Calculated properties

- Ni₃O₄ (Fd3̄m, cubic): DFT (r2SCAN) compression modulus 210 GPa
- MnGeTe₃ (R3̄, rhombohedral): r²SCAN+rVV10 V/N 28.4 Å³/atom
- MgIr₄B₄ (P4₂/n, tetragonal): DFT (r2SCAN) D_calc 12.25 g/cc, energy above the lowest-energy combination of other phases 21 meV/atom, energy of cohesion 6.45 eV per atom, DOS at the Fermi level 0.47 per eV per atom
- LiCaP (Pnma, orthorhombic): optB86b-vdW D_calc 2.31 g/cc, energy above the lowest-energy combination of other phases -91 meV/atom
- shandite-type Ni₃Sn₂S₂: r²SCANh formation energy per atom -0.41 eV per atom
- Nb2AlB6 (P6/mmm), neutral Nb vacancy, Nb-rich: DFT (r2SCAN) ΔE_f 1.55 eV
- PbNiIO₆ (P312, trigonal): hybrid DFT (HSE06) (remark: the magnetic order is undecided) net spin moment 0.11 μ_B/atom
- Bi₄GeTe₇ (P3̄m1, trigonal): optB86b-vdW formation energy per atom -0.20 eV per atom [experimental value: formation enthalpy = -0.165 eV/atom]
- Ba₇La₁₆Cu₄CoPt₄O₄₀ (P1, triclinic): r²SCAN+U (remark: the magnetic order is undecided) highest magnetic moment on any atom 2.44 Bohr magnetons, μ_0M 0.01 T, energy advantage of parallel spin alignment over the best alternative arrangement -1 meV per magnetic atom
- Ba₂SrWO₆ (C2/m, monoclinic): hybrid DFT (HSE06) formation energy per atom -2.78 eV per atom
- Y₄ZnSi₃ (Pmm2, orthorhombic): DFT (r2SCAN) (remark: the magnetic order is undecided) net spin moment 0.01 μ_B/atom
- TiW₂Re (F4̄3m, cubic), (221) facet: DFT (r2SCAN) surface formation energy 3.58 J/m2
- spinel cadmium aluminate (Fd3̄m, cubic): the study of doping limits (r²SCAN, against HSE06's band edges) E_C − E_F at the n-type doping limit 0.84 eV, E_pin(p-type) − E_VBM 2.37 eV
- Nb₃GaC (Cmcm, orthorhombic), (010) facet: DFT (r2SCAN) electron work function 4.56 eV
- TlAgTe (I4/m, tetragonal): r²SCAN+rVV10 formation energy per atom -0.23 eV per atom [experimental value: TlAgTe (Pnma): formation enthalpy = -63.6 kJ/mol, or -0.22 eV/atom (298 K, EMF)]
- V36Rh17IrC18 (P-6m2): DFT (r2SCAN) calculated bandgap 0.00 eV